First-principles data

Cl₃CuRb (#15) by r²SCAN+rVV10 → calculated smallest valence-to-conduction band separation at the same k-point 0.95 eV
CrSeBr (P3m1) by r²SCAN+rVV10 shifted to the HSE06 gap → zero-frequency electronic refractive index 2.59, optical permittivity ε_opt 6.69, real part of the complex refractive index at 589 nm 2.87, birefringence Δn at long wavelengths 0.271, birefringence (λ = 589 nm) 0.340, photon energy hν at the 1 per micron onset of direct absorption 2.54 eV